Relaxed structures from a DFT study of Al on Y's site next to N on O's site in Y2O3 (Ia-3)

They can include metastable forms and reference structures, such as a clean host or a free molecule. Learned potentials proposed many of the starting structures, and made any amorphous part.

A periodic cell (AlNO95Y63, charge +2, net moment 1 μB), relaxed in HSE06:
160
Lattice="0 -10.5872 -10.5872 10.5872 0 10.5872 -10.5872 -10.5872 0" pbc="T T T"
O -1.595 -11.86 -9.427
O -4.132 -14.288 -9.317
O -6.542 -17.146 -8.967
Y -7.939 -18.53 -7.882
Y -4.938 -15.874 -7.929
Y -2.644 -13.236 -7.939
Y -0.346 -10.587 -7.948
O -6.567 -14.736 -6.918
O -4.02 -11.748 -6.9
O 1.325 -9.45 -6.908
O -6.186 -19.738 -6.689
O -4.116 -17.463 -6.554
O -1.145 -12.19 -6.567
O -8.944 -17.189 -6.471
O -3.689 -14.608 -6.452
O -1.591 -9.321 -6.459
Y -5.294 -13.23 -5.646
Y -0.002 -7.959 -5.632
Y -2.637 -16.209 -5.276
Y -7.939 -15.538 -5.31
Y -2.65 -10.93 -5.302
Y 2.685 -10.305 -5.306
Y -5.248 -18.534 -4.948
Y -0.005 -13.222 -4.928
O -6.887 -17.168 -4.173
O -3.669 -19.888 -4.116
O -1.597 -14.6 -4.122
O 1.606 -11.856 -4.121
O -3.697 -9.325 -4.119
O -1.151 -17.474 -4.003
O -6.465 -14.284 -4.036
O -4.146 -12.191 -4.016
O 1.167 -8.996 -4.037
O -1.164 -6.907 -4.035
O -4.023 -17.038 -3.684
O -9.324 -14.73 -3.711
O 1.273 -14.727 -3.69
O -1.27 -11.736 -3.697
O 4.039 -9.43 -3.738
Y -5.659 -15.91 -2.674
Y -7.965 -13.262 -2.692
Y -2.615 -13.214 -2.667
Y 2.644 -7.954 -2.665
Y -2.636 -7.943 -2.652
Y -0.351 -5.303 -2.658
Y -2.646 -18.516 -2.628
Y -0.335 -15.875 -2.633
Y 2.649 -13.242 -2.635
Y -4.948 -10.58 -2.644
Y 0.356 -10.586 -2.645
Y 5.638 -10.585 -2.643
O -1.27 -20.005 -1.602
O 1.278 -17.041 -1.58
O -4.035 -14.706 -1.621
O 4.023 -11.747 -1.608
O -1.278 -9.449 -1.585
O 1.27 -6.457 -1.616
O -6.578 -11.783 -1.54
O -1.172 -14.273 -1.261
O -9.489 -12.214 -1.33
O 1.156 -12.201 -1.264
O 6.451 -8.981 -1.266
O 4.132 -6.9 -1.285
O -1.169 -3.698 -1.282
O -6.897 -14.607 -1.169
O -3.679 -11.856 -1.17
O 6.9 -11.858 -1.168
O 1.608 -9.319 -1.168
O -4.119 -8.997 -1.223
O -1.606 -6.571 -1.167
O -1.605 -17.133 -1.13
O 3.693 -14.629 -1.147
Y -5.223 -13.289 -0.478
Y 0.002 -7.943 -0.352
Y -0.013 -18.524 -0.338
Y 5.295 -13.234 -0.345
Y -8.102 -10.978 -0.141
Y 2.659 -16.248 0.01
Y -2.646 -15.533 0.002
Y 2.645 -10.936 0.001
Y -2.641 -10.24 0.016
Y 7.934 -10.243 0.001
Y 2.646 -5.645 -0.004
Y -2.643 -4.943 -0.017
Y -0.004 -13.23 0.35
Y 5.288 -7.939 0.346
Y -0.026 -2.678 0.339
Y -5.215 -7.906 0.356
O -6.836 -9.567 1.104
O -3.67 -6.573 1.148
O 1.582 -14.64 1.155
O -1.619 -11.848 1.158
O 3.689 -9.32 1.159
O 6.889 -6.53 1.165
O 1.633 -4.004 1.171
O 1.211 -17.551 1.298
O -4.252 -14.182 1.264
O 4.128 -12.199 1.268
O -1.187 -8.98 1.275
O 9.428 -8.98 1.274
O 1.153 -6.899 1.265
N -6.399 -10.814 1.519
O -1.321 -14.707 1.624
O 1.257 -11.752 1.611
O 6.564 -9.418 1.606
O 4.018 -6.455 1.599
O -1.262 -4.144 1.596
O 1.284 -1.181 1.565
O -4.087 -9.4 1.789
Y 0.335 -15.89 2.64
Y -2.685 -13.198 2.622
Y 2.642 -13.236 2.638
Y 4.946 -10.589 2.642
Y 2.65 -7.946 2.646
Y 7.933 -7.933 2.647
Y 0.352 -5.31 2.638
Y 5.611 -5.284 2.648
Y -0.351 -10.579 2.655
Y -2.603 -7.896 2.683
Y 2.532 -2.646 2.779
Al -5.193 -10.294 2.913
O -4.154 -11.546 3.639
O 1.266 -9.426 3.693
O 9.325 -6.456 3.692
O -1.254 -6.429 3.712
O 3.987 -4.129 3.666
O 1.141 -14.3 4.009
O -1.227 -12.184 4.013
O 4.136 -8.987 4.028
O 6.443 -6.878 4.024
O 1.14 -3.683 4.032
O 3.685 -11.867 4.129
O 1.611 -6.558 4.134
O 6.878 -3.968 4.113
O -1.596 -9.298 4.151
O 3.602 -1.376 4.2
Y 5.242 -2.622 4.948
Y 0.014 -7.927 4.963
Y -2.655 -10.903 5.309
Y 2.649 -10.246 5.285
Y 7.931 -5.626 5.283
Y 2.651 -4.964 5.314
Y -0.024 -13.244 5.613
Y 5.296 -7.943 5.64
O 1.587 -11.865 6.429
O 8.977 -4.024 6.442
O 3.689 -6.573 6.465
O 6.447 -1.586 6.536
O 1.163 -8.979 6.567
O 4.143 -3.702 6.564
O -1.287 -11.741 6.875
O 4.019 -9.442 6.917
O 6.568 -6.458 6.899
Y 0.299 -10.579 7.885
Y 2.65 -7.937 7.936
Y 4.955 -5.298 7.947
Y 7.926 -2.651 7.925
O 6.562 -4.134 8.977
O 4.152 -6.929 9.346
O 1.59 -9.316 9.428

A periodic cell (AlNO95Y63, net moment 1 μB), relaxed in HSE06:
160
Lattice="0 -10.5872 -10.5872 10.5872 0 10.5872 -10.5872 -10.5872 0" pbc="T T T"
O -1.586 -11.854 -9.426
O -4.129 -14.279 -9.32
O -6.562 -17.016 -8.959
Y -7.929 -18.586 -8.006
Y -4.951 -15.875 -7.942
Y -2.641 -13.232 -7.942
Y -0.334 -10.588 -7.939
O -6.562 -14.711 -6.892
O -4.023 -11.744 -6.9
O 1.298 -9.437 -6.888
N -6.126 -19.92 -6.809
O -4.169 -17.483 -6.557
O -1.155 -12.19 -6.565
O -8.96 -17.163 -6.462
O -3.685 -14.606 -6.45
O -1.588 -9.321 -6.453
Y -5.296 -13.231 -5.639
Y 0.022 -7.94 -5.64
Y -2.652 -16.226 -5.293
Y -7.936 -15.54 -5.294
Y -2.645 -10.931 -5.294
Y 2.646 -10.298 -5.295
Y -5.264 -18.567 -4.949
Y 0.001 -13.23 -4.947
O -3.672 -19.906 -4.112
O -6.889 -17.168 -4.149
O -1.605 -14.613 -4.14
O 1.58 -11.843 -4.113
O -3.689 -9.317 -4.13
O -1.162 -17.484 -4.027
O -6.451 -14.276 -4.012
O -4.14 -12.188 -4.023
O 1.158 -8.987 -4.015
O -1.153 -6.899 -4.023
O -4.025 -17.044 -3.685
O -9.313 -14.716 -3.683
O 1.269 -14.719 -3.695
O -1.278 -11.745 -3.688
O 4.026 -9.433 -3.732
Y -2.65 -13.237 -2.652
Y 2.645 -7.94 -2.653
Y -2.644 -18.527 -2.636
Y -5.638 -15.874 -2.639
Y -0.343 -15.883 -2.649
Y -7.939 -13.224 -2.628
Y 2.646 -13.235 -2.647
Y -4.949 -10.585 -2.646
Y 0.337 -10.583 -2.636
Y 5.641 -10.592 -2.648
Y -2.645 -7.94 -2.644
Y -0.342 -5.291 -2.644
O -1.283 -20.02 -1.602
O 1.271 -17.04 -1.605
O -4.035 -14.699 -1.588
O -6.553 -11.739 -1.554
O 4.022 -11.74 -1.609
O -1.282 -9.433 -1.588
O 1.272 -6.454 -1.6
O -1.161 -14.279 -1.274
O -9.425 -12.187 -1.271
O 1.158 -12.195 -1.264
O -4.135 -8.987 -1.26
O 6.443 -8.987 -1.267
O 4.134 -6.891 -1.27
O -1.155 -3.686 -1.264
O -1.602 -17.149 -1.158
O 3.686 -14.604 -1.157
O -3.684 -11.861 -1.166
O 6.897 -11.858 -1.166
O 1.599 -9.315 -1.15
O -1.603 -6.564 -1.158
O -6.883 -14.58 -1.117
Y 0.006 -18.535 -0.351
Y -5.27 -13.186 -0.302
Y 5.293 -13.237 -0.348
Y -0.013 -7.94 -0.335
Y 2.65 -16.234 0.005
Y -2.649 -15.539 -0.003
Y -7.909 -10.862 0.023
Y 2.642 -10.937 0.003
Y -2.679 -10.253 0.006
Y 7.942 -10.244 0.003
Y 2.651 -5.632 0.009
Y -2.642 -4.954 0.008
Y -0.002 -13.24 0.347
Y -5.336 -7.951 0.335
Y 5.291 -7.943 0.349
Y 0.028 -2.639 0.348
O -7.08 -9.096 0.905
O -1.613 -11.861 1.149
O 1.603 -14.613 1.159
O 3.684 -9.319 1.162
O -3.686 -6.596 1.172
O 6.902 -6.57 1.158
O 1.638 -4.001 1.174
O 1.151 -17.488 1.271
O -4.152 -14.288 1.271
O 4.133 -12.194 1.269
O -1.224 -8.985 1.279
O 9.436 -8.988 1.273
O 1.15 -6.891 1.273
O -6.207 -11.865 1.467
O -1.281 -14.722 1.605
O 1.258 -11.745 1.61
O 6.565 -9.43 1.608
O 4.023 -6.46 1.608
O -1.261 -4.13 1.605
O 1.312 -1.143 1.603
O -4.173 -9.579 1.653
Y 0.355 -15.891 2.649
Y -2.669 -13.237 2.625
Y 2.644 -13.235 2.649
Al -5.323 -10.667 2.612
Y -0.368 -10.59 2.644
Y 4.943 -10.586 2.649
Y 2.64 -7.939 2.647
Y 7.95 -7.944 2.648
Y 0.353 -5.276 2.648
Y -2.704 -7.968 2.676
Y 5.643 -5.305 2.652
Y 2.693 -2.575 2.691
O -4.134 -11.692 3.568
O 1.254 -9.428 3.678
O -1.298 -6.468 3.672
O 9.325 -6.455 3.691
O 4.031 -4.142 3.669
O 1.154 -14.275 4.026
O -1.209 -12.192 4.017
O 4.128 -8.978 4.025
O 6.46 -6.902 4.027
O 1.178 -3.66 4.016
O 3.686 -11.853 4.134
O -1.625 -9.325 4.138
O 1.591 -6.555 4.135
O 6.907 -4.01 4.13
O 3.601 -1.379 4.292
Y -0.011 -7.94 4.938
Y 5.267 -2.64 4.943
Y -2.688 -10.929 5.275
Y 2.639 -10.236 5.291
Y 7.948 -5.639 5.292
Y 2.65 -4.939 5.286
Y -0.007 -13.23 5.637
Y 5.293 -7.939 5.642
O 3.688 -6.565 6.443
O 1.603 -11.857 6.451
O 1.157 -8.977 6.548
O 8.987 -4.024 6.455
O 6.452 -1.6 6.541
O 4.135 -3.695 6.564
O -1.289 -11.738 6.874
O 4.022 -9.436 6.901
O 6.568 -6.453 6.897
Y 0.339 -10.588 7.934
Y 2.644 -7.943 7.943
Y 4.951 -5.291 7.936
Y 7.945 -2.647 7.938
O 6.569 -4.135 8.985
O 4.143 -6.875 9.303
O 1.565 -9.332 9.382

A periodic cell (AlNO95Y63, charge -1), relaxed in HSE06:
160
Lattice="0 -10.5872 -10.5872 10.5872 0 10.5872 -10.5872 -10.5872 0" pbc="T T T"
O -1.601 -11.853 -9.426
O -4.128 -14.267 -9.32
O -6.555 -16.994 -8.953
Y -7.893 -18.586 -7.986
Y -4.942 -15.863 -7.944
Y -2.636 -13.227 -7.94
Y -0.333 -10.59 -7.942
O -6.561 -14.706 -6.895
O -4.026 -11.742 -6.898
O 1.302 -9.431 -6.899
O -6.238 -19.929 -6.803
O -4.163 -17.478 -6.567
O -1.16 -12.184 -6.562
O -8.958 -17.16 -6.458
O -3.685 -14.603 -6.447
O -1.59 -9.318 -6.449
Y -5.297 -13.229 -5.637
Y 0.028 -7.945 -5.642
Y -2.651 -16.227 -5.291
Y -7.935 -15.538 -5.295
Y -2.645 -10.931 -5.289
Y 2.678 -10.314 -5.336
Y -5.278 -18.586 -5.003
Y 0.007 -13.233 -4.948
O -6.885 -17.188 -4.181
O -3.689 -19.906 -4.136
O -1.608 -14.616 -4.134
O 1.556 -11.839 -4.088
O -3.689 -9.312 -4.129
O -1.163 -17.485 -4.026
O -6.448 -14.288 -4.02
O -4.143 -12.188 -4.025
O 1.159 -8.985 -4.022
O -1.156 -6.899 -4.026
O -4.04 -17.075 -3.714
O -9.316 -14.722 -3.692
O 1.269 -14.715 -3.68
O -1.29 -11.742 -3.684
O 4.031 -9.44 -3.749
Y 2.642 -13.227 -2.656
Y 5.638 -10.592 -2.654
Y 2.648 -7.95 -2.67
Y -2.649 -18.529 -2.645
Y -5.629 -15.876 -2.641
Y -0.345 -15.88 -2.645
Y -7.932 -13.225 -2.62
Y -2.662 -13.242 -2.641
Y -4.953 -10.59 -2.642
Y 0.334 -10.586 -2.643
Y -2.648 -7.94 -2.643
Y -0.341 -5.292 -2.647
O -1.286 -20.024 -1.607
O 1.272 -17.035 -1.6
O -4.01 -14.74 -1.615
O -6.561 -11.739 -1.606
O 4.022 -11.733 -1.607
O -1.293 -9.433 -1.581
O 1.272 -6.461 -1.612
O -1.156 -14.277 -1.266
O -9.422 -12.199 -1.269
O 1.157 -12.192 -1.254
O -4.143 -8.979 -1.253
O 6.443 -8.989 -1.275
O 4.136 -6.902 -1.283
O -1.154 -3.689 -1.266
O -1.6 -17.158 -1.164
O -3.682 -11.855 -1.164
O 6.895 -11.856 -1.165
O 1.601 -9.316 -1.156
O -1.602 -6.562 -1.158
O -6.888 -14.594 -1.13
O 3.684 -14.599 -1.149
Y 0.016 -18.54 -0.348
Y 5.291 -13.235 -0.35
Y -0.012 -7.944 -0.34
Y -5.311 -13.143 -0.244
Y 2.649 -16.233 0.01
Y -2.651 -15.539 -0.005
Y 2.637 -10.937 0.001
Y -2.705 -10.246 0.02
Y 7.943 -10.243 -0.001
Y 2.65 -5.632 0.001
Y -2.637 -4.945 0.006
Y -7.865 -10.885 0.072
Y -5.335 -7.937 0.346
Y 5.291 -7.945 0.343
Y -0.011 -13.234 0.355
Y 0.038 -2.637 0.355
O -7.094 -9.052 0.906
O 1.599 -14.608 1.161
O -1.624 -11.847 1.154
O 3.685 -9.322 1.159
O -3.679 -6.577 1.17
O 6.907 -6.586 1.151
O 1.625 -4.018 1.164
O 1.158 -17.486 1.281
O -4.121 -14.321 1.259
O 4.129 -12.194 1.269
O -1.222 -8.982 1.278
O 9.432 -8.987 1.271
O 1.154 -6.905 1.267
N -6.239 -11.895 1.463
O -1.282 -14.702 1.62
O 1.255 -11.742 1.616
O 6.563 -9.434 1.606
O 4.027 -6.466 1.595
O -1.266 -4.129 1.609
O 1.273 -1.151 1.609
O -4.175 -9.517 1.699
Y 0.352 -15.888 2.648
Y -2.708 -13.211 2.613
Y 2.642 -13.233 2.649
Al -5.376 -10.63 2.611
Y -0.373 -10.586 2.648
Y 4.943 -10.586 2.647
Y 2.642 -7.936 2.644
Y 7.949 -7.946 2.647
Y 5.645 -5.301 2.645
Y -2.694 -7.957 2.669
Y 0.359 -5.269 2.651
Y 2.751 -2.548 2.654
O -4.161 -11.611 3.641
O 1.257 -9.431 3.677
O -1.292 -6.462 3.681
O 9.325 -6.456 3.688
O 4.042 -4.182 3.682
O 1.157 -14.272 4.025
O -1.217 -12.192 4.014
O 4.132 -8.978 4.022
O 6.463 -6.9 4.026
O 1.141 -3.703 4.034
O 3.685 -11.851 4.134
O -1.619 -9.32 4.141
O 1.601 -6.568 4.133
O 6.913 -3.998 4.122
O 3.505 -1.505 4.416
Y -0.005 -7.937 4.939
Y 5.255 -2.643 4.951
Y -2.683 -10.93 5.281
Y 2.64 -10.233 5.294
Y 7.947 -5.635 5.287
Y 2.646 -4.93 5.277
Y -0.008 -13.229 5.636
Y 5.289 -7.933 5.643
O 1.604 -11.858 6.446
O 3.687 -6.565 6.446
O 1.161 -8.977 6.547
O 8.986 -4.024 6.454
O 4.141 -3.704 6.581
O 6.454 -1.606 6.556
O -1.281 -11.744 6.884
O 4.025 -9.428 6.895
O 6.569 -6.448 6.896
Y 0.355 -10.592 7.949
Y 4.947 -5.29 7.939
Y 7.947 -2.645 7.941
Y 2.645 -7.945 7.951
O 6.568 -4.133 8.988
O 4.142 -6.868 9.308
O 1.562 -9.319 9.376

A periodic cell (AlNO95Y63, charge +2, net moment 1 μB), relaxed in DD-r2SCAN (26.7% exact exchange):
160
Lattice="0 -10.5661 -10.5661 10.5661 0 10.5661 -10.5661 -10.5661 0" pbc="T T T"
O -1.59 -11.834 -9.408
O -4.123 -14.258 -9.298
O -6.528 -17.113 -8.947
Y -7.917 -18.501 -7.868
Y -4.93 -15.843 -7.914
Y -2.638 -13.208 -7.922
Y -0.343 -10.564 -7.93
O -6.554 -14.706 -6.903
O -4.012 -11.723 -6.885
O 1.323 -9.433 -6.892
O -6.17 -19.703 -6.677
O -1.142 -12.165 -6.553
O -4.109 -17.428 -6.54
O -8.924 -17.155 -6.459
O -3.681 -14.578 -6.439
O -1.587 -9.302 -6.444
Y -5.283 -13.203 -5.632
Y 0.001 -7.941 -5.619
Y -2.631 -16.173 -5.264
Y -7.923 -15.508 -5.298
Y -2.645 -10.905 -5.29
Y 2.682 -10.283 -5.294
Y -5.238 -18.494 -4.939
Y -0.004 -13.194 -4.919
O -6.873 -17.132 -4.163
O -3.661 -19.845 -4.106
O -1.594 -14.568 -4.112
O 1.606 -11.831 -4.113
O -3.689 -9.305 -4.109
O -1.149 -17.437 -3.993
O -6.452 -14.253 -4.026
O -4.139 -12.165 -4.006
O 1.168 -8.976 -4.028
O -1.161 -6.892 -4.026
O -4.015 -17.001 -3.675
O -9.305 -14.699 -3.702
O 1.27 -14.695 -3.681
O -1.267 -11.71 -3.688
O 4.033 -9.408 -3.728
Y -5.644 -15.873 -2.666
Y -7.95 -13.231 -2.685
Y -2.612 -13.185 -2.659
Y 2.641 -7.936 -2.657
Y -0.348 -5.29 -2.651
Y -2.641 -18.475 -2.621
Y -0.333 -15.84 -2.626
Y 2.645 -13.214 -2.629
Y -4.94 -10.557 -2.638
Y 0.354 -10.563 -2.638
Y 5.626 -10.562 -2.636
Y -2.63 -7.927 -2.645
O -1.267 -19.962 -1.598
O 1.275 -17.003 -1.576
O -4.029 -14.672 -1.614
O 4.015 -11.721 -1.603
O -1.275 -9.429 -1.58
O 1.269 -6.442 -1.612
O -6.565 -11.753 -1.534
O -1.171 -14.241 -1.255
O -9.47 -12.185 -1.326
O 1.154 -12.175 -1.26
O 6.438 -8.96 -1.261
O 4.124 -6.882 -1.28
O -1.165 -3.689 -1.278
O -6.884 -14.572 -1.164
O -3.674 -11.83 -1.163
O 6.887 -11.832 -1.164
O 1.605 -9.298 -1.163
O -4.111 -8.978 -1.219
O -1.602 -6.557 -1.163
O -1.603 -17.095 -1.126
O 3.687 -14.598 -1.143
Y -5.217 -13.255 -0.469
Y -0.014 -18.483 -0.334
Y 5.285 -13.206 -0.341
Y 0.002 -7.926 -0.348
Y -8.086 -10.947 -0.138
Y 2.655 -16.212 0.013
Y -2.643 -15.499 0.005
Y 2.64 -10.91 0.003
Y -2.637 -10.22 0.02
Y 7.919 -10.222 0.002
Y 2.641 -5.629 -0.002
Y -2.638 -4.934 -0.015
Y 5.278 -7.921 0.346
Y -0.026 -2.669 0.337
Y -0.004 -13.202 0.35
Y -5.209 -7.896 0.356
O -6.818 -9.549 1.111
O -3.663 -6.561 1.147
O 1.581 -14.609 1.154
O -1.616 -11.822 1.159
O 3.681 -9.299 1.158
O 6.875 -6.515 1.165
O 1.632 -3.991 1.169
O 1.211 -17.517 1.295
O -4.242 -14.152 1.265
O 4.12 -12.173 1.267
O -1.184 -8.959 1.274
O 9.41 -8.96 1.273
O 1.151 -6.882 1.264
N -6.379 -10.799 1.524
O -1.317 -14.675 1.624
O 1.255 -11.727 1.61
O 6.551 -9.398 1.605
O 4.011 -6.439 1.598
O -1.259 -4.134 1.594
O 1.284 -1.173 1.563
O -4.081 -9.386 1.789
Y 0.335 -15.859 2.635
Y -2.68 -13.169 2.621
Y 2.637 -13.208 2.635
Y 4.938 -10.566 2.638
Y 2.645 -7.927 2.642
Y 7.917 -7.916 2.644
Y 0.351 -5.294 2.635
Y 5.6 -5.272 2.646
Y -0.348 -10.556 2.652
Y -2.598 -7.878 2.677
Y 2.534 -2.634 2.77
Al -5.177 -10.273 2.912
O -4.145 -11.52 3.633
O 1.264 -9.404 3.686
O -1.251 -6.413 3.705
O 9.308 -6.442 3.686
O 3.981 -4.116 3.659
O 1.139 -14.271 4.003
O -1.223 -12.157 4.007
O 4.129 -8.966 4.022
O 6.431 -6.863 4.018
O 1.141 -3.671 4.024
O 3.677 -11.841 4.123
O -1.593 -9.277 4.144
O 1.609 -6.541 4.127
O 6.866 -3.959 4.108
O 3.602 -1.365 4.187
Y 5.235 -2.614 4.941
Y 0.014 -7.908 4.956
Y -2.648 -10.877 5.3
Y 2.644 -10.224 5.276
Y 7.917 -5.611 5.274
Y 2.647 -4.951 5.303
Y -0.023 -13.215 5.602
Y 5.286 -7.925 5.629
O 1.584 -11.838 6.418
O 8.96 -4.015 6.431
O 3.682 -6.556 6.453
O 6.436 -1.581 6.525
O 1.161 -8.958 6.555
O 4.136 -3.691 6.552
O -1.284 -11.717 6.863
O 4.01 -9.42 6.905
O 6.555 -6.444 6.888
Y 0.297 -10.554 7.871
Y 2.644 -7.916 7.92
Y 4.947 -5.286 7.932
Y 7.911 -2.644 7.911
O 6.549 -4.124 8.96
O 4.143 -6.915 9.329
O 1.586 -9.291 9.41

A periodic cell (AlNO95Y63, net moment 1 μB), relaxed in DD-r2SCAN (26.7% exact exchange):
160
Lattice="0 -10.5661 -10.5661 10.5661 0 10.5661 -10.5661 -10.5661 0" pbc="T T T"
O -1.584 -11.831 -9.408
O -4.121 -14.25 -9.302
O -6.549 -16.982 -8.941
Y -7.914 -18.548 -7.989
Y -4.943 -15.843 -7.926
Y -2.636 -13.205 -7.926
Y -0.331 -10.568 -7.924
O -6.55 -14.682 -6.879
O -4.016 -11.721 -6.886
O 1.295 -9.419 -6.875
N -6.111 -19.884 -6.799
O -1.153 -12.166 -6.552
O -4.162 -17.448 -6.543
O -8.941 -17.13 -6.45
O -3.678 -14.577 -6.438
O -1.585 -9.303 -6.44
Y -5.286 -13.205 -5.626
Y 0.022 -7.926 -5.627
Y -2.647 -16.193 -5.283
Y -7.921 -15.511 -5.283
Y -2.64 -10.908 -5.284
Y 2.642 -10.28 -5.286
Y -5.255 -18.528 -4.939
Y 0.001 -13.204 -4.939
O -3.665 -19.866 -4.104
O -6.875 -17.133 -4.14
O -1.603 -14.585 -4.132
O 1.576 -11.82 -4.104
O -3.682 -9.3 -4.122
O -1.161 -17.45 -4.019
O -6.439 -14.248 -4.005
O -4.132 -12.164 -4.015
O 1.157 -8.97 -4.008
O -1.15 -6.886 -4.015
O -4.018 -17.011 -3.677
O -9.295 -14.687 -3.676
O 1.266 -14.69 -3.687
O -1.276 -11.722 -3.68
O 4.018 -9.414 -3.723
Y -2.639 -18.491 -2.631
Y -0.341 -15.851 -2.644
Y -5.626 -15.842 -2.633
Y -7.924 -13.197 -2.623
Y -2.645 -13.211 -2.647
Y 2.641 -13.208 -2.643
Y -4.942 -10.565 -2.64
Y 0.334 -10.563 -2.631
Y 5.627 -10.571 -2.643
Y -2.64 -7.925 -2.639
Y 2.639 -7.926 -2.647
Y -0.34 -5.281 -2.638
O -1.281 -19.98 -1.599
O 1.269 -17.007 -1.602
O -4.028 -14.669 -1.584
O -6.54 -11.717 -1.551
O 4.013 -11.717 -1.606
O -1.28 -9.415 -1.584
O 1.268 -6.442 -1.597
O -1.16 -14.251 -1.271
O -9.406 -12.163 -1.268
O 1.155 -12.171 -1.262
O -4.127 -8.97 -1.257
O 6.429 -8.969 -1.265
O 4.125 -6.878 -1.268
O -1.153 -3.678 -1.262
O -1.599 -17.116 -1.155
O 3.678 -14.576 -1.155
O -3.677 -11.838 -1.163
O 6.883 -11.834 -1.164
O -1.6 -6.551 -1.155
O -6.87 -14.551 -1.115
O 1.596 -9.297 -1.148
Y 0.006 -18.499 -0.348
Y -5.262 -13.159 -0.298
Y 5.282 -13.211 -0.345
Y -0.014 -7.925 -0.332
Y 2.645 -16.2 0.005
Y -2.645 -15.51 -0.003
Y 2.636 -10.914 0.003
Y -7.895 -10.84 0.023
Y -2.675 -10.235 0.006
Y 7.925 -10.226 0.003
Y 2.645 -5.62 0.009
Y -2.637 -4.946 0.007
Y -0.003 -13.214 0.344
Y -5.325 -7.935 0.332
Y 5.28 -7.928 0.347
Y 0.027 -2.635 0.346
O -7.068 -9.076 0.9
O -1.612 -11.838 1.147
O 1.599 -14.584 1.157
O 3.676 -9.301 1.16
O -3.679 -6.583 1.17
O 6.888 -6.558 1.155
O 1.635 -3.994 1.172
O 1.148 -17.454 1.269
O -4.145 -14.26 1.269
O 4.124 -12.17 1.267
O -1.223 -8.967 1.277
O 9.417 -8.971 1.27
O 1.148 -6.878 1.271
O -6.192 -11.837 1.467
O -1.279 -14.693 1.602
O 1.255 -11.723 1.607
O 6.551 -9.412 1.605
O 4.015 -6.449 1.605
O -1.258 -4.122 1.602
O 1.309 -1.142 1.6
O -4.167 -9.562 1.652
Y 0.351 -15.859 2.643
Y -2.665 -13.211 2.62
Y 2.638 -13.209 2.643
Al -5.306 -10.648 2.604
Y -0.366 -10.57 2.638
Y 4.935 -10.566 2.643
Y 2.634 -7.923 2.642
Y 7.934 -7.929 2.643
Y 0.35 -5.266 2.644
Y 5.63 -5.296 2.647
Y -2.701 -7.955 2.67
Y 2.689 -2.571 2.683
O -4.13 -11.668 3.557
O 1.25 -9.41 3.67
O -1.296 -6.456 3.664
O 9.306 -6.443 3.684
O 4.023 -4.136 3.66
O 1.151 -14.247 4.018
O -1.208 -12.169 4.009
O 4.119 -8.96 4.017
O 6.447 -6.89 4.019
O 1.175 -3.653 4.007
O 3.678 -11.829 4.126
O -1.624 -9.308 4.129
O 1.588 -6.543 4.127
O 6.894 -4.002 4.122
O 3.59 -1.382 4.286
Y -0.012 -7.925 4.93
Y 5.256 -2.636 4.934
Y -2.686 -10.906 5.263
Y 2.633 -10.218 5.28
Y 7.931 -5.626 5.282
Y 2.645 -4.931 5.274
Y -0.009 -13.204 5.623
Y 5.282 -7.924 5.629
O 1.599 -11.834 6.438
O 3.68 -6.553 6.43
O 8.968 -4.016 6.442
O 1.154 -8.959 6.535
O 6.437 -1.598 6.527
O 4.127 -3.689 6.551
O -1.288 -11.714 6.859
O 4.013 -9.418 6.887
O 6.555 -6.441 6.883
Y 0.335 -10.568 7.917
Y 2.639 -7.928 7.928
Y 4.943 -5.281 7.92
Y 7.928 -2.642 7.921
O 6.555 -4.127 8.966
O 4.135 -6.862 9.284
O 1.561 -9.315 9.362
